Computed values

At the DD-RSH-CAM level, a Sb vacancy in RhSbSe (P2$_1$3) shows a (+1/0) thermodynamic transition level above the valence band edge of 0.34 eV and a (+1/0) thermodynamic transition level below the conduction band edge of 0.67 eV. At the r2SCAN with HSE06 band edges level, O-site F in strontium calcium hafnium oxide Sr$_3$CaHf$_4$O$_{12}$ (Pm) (site 1b at 0.07 0.5 0.51) (remark: further charges may be stable) shows a (+1/−1) thermodynamic transition level above the valence band edge of 5.83 eV and a (+1/−1) thermodynamic transition level below the conduction band edge of 0.08 eV.